Crystal  Theory  Energy relative to the R-3c structure [meV/atom]
A-type scandium(III) oxide  SevenNet-l3i5 (machine-learned potential)  92.32